Computed values

formula; space group; theory; absorption of a small sphere in water (400 to 700 nm) [μm²/μm³]; absorption of a small sphere in water (700 to 1350 nm) [μm²/μm³]
ScCuIn; Pmma; r2SCAN; 16; 4.5
Sc4AuGaO; Cmcm; r2SCAN; 17; 4.5
Mg2PtGe2; C2/m; r2SCAN; 13; 7.1
La4N3F; Cmmm; r2SCAN; 14; 32